Calculations on an In atom (bonded to 5 O and 1 H; to 6 O without the defect; 2.00 Å from the defect) at an O vacancy holding two H (charge 0; as two H on metals; the missing O was bonded to 3 In; nearest metals In at 2.1 Å, In at 2.1 Å, In at 2.1 Å, Ga at 3.2 Å and Zn at 3.7 Å) in amorphous In-Ga-Zn-O (In:Ga:Zn = 1:2:1) with r2SCAN (remark: not checked against measurements; a learned potential made the glass; with the core hole its sign may differ) yield a ΔE_B(In 1s, initial state) with respect to the pristine-film In average of -0.12 eV and an In 1s binding energy shift in the initial-state approximation, relative to the same atom without the defect of 0.83 eV.
Calculations on an In atom (bonded to 5 O; 2.17 Å from the defect) at an O vacancy (charge +2; the missing O was bonded to 4 In; nearest metals In at 2.1 Å, In at 2.2 Å, In at 2.3 Å, In at 2.7 Å and In at 3.5 Å) in amorphous In2O3 with r2SCAN (remark: not checked against measurements; a learned potential made the glass; the structure isn't a minimum in HSE06; includes a lasting rearrangement of the glass; without the cell's charged background, about 0.2 eV higher per unit of positive charge; with the core hole its sign may differ) yield a ΔE_B(In 1s, initial state) with respect to the pristine-film In average of 0.01 eV and an In 1s binding energy shift in the initial-state approximation, relative to the same atom without the defect of 0.21 eV.